Computed values

crystal & system & theory & remark & result \\
\hline
α-cristobalite SiO2(101) with 4.9 single silanols per nm² & etch step (*O)3Si(OH) + HCl(g) → (*O)3SiCl + H2O(g) (HCl replacing OH), 1.63 nm² cell & ωB97M-V//r²SCAN+rVV10 & r2SCAN+rVV10 missed its lab check on barriers & activation barrier (from the adsorbed state) 0.90 eV; transition-state energy (relative to the separated reactants) 0.57 eV; reverse barrier (from the adsorbed products) 0.65 eV; overall barrier (largest rise from any state to a later one, desorption included) 0.90 eV \\
(2×1)-reconstructed Si(100) surface with each dimer atom capped by a single Cl & etch step (*Si)2(*SiCl)SiCl + H2O(g) → (*Si)2SiCl(OH) + *SiHCl (H2O breaking the Si-Si dimer bond), simulation cell of 1.18 nm² & RPBE//r²SCAN+rVV10 & r2SCAN+rVV10 missed its lab check on barriers & activation barrier (from the adsorbed state) 1.51 eV; transition-state energy (relative to the separated reactants) 1.97 eV; reverse barrier 1.34 eV; overall barrier (largest rise from any state to a later one) 1.97 eV \\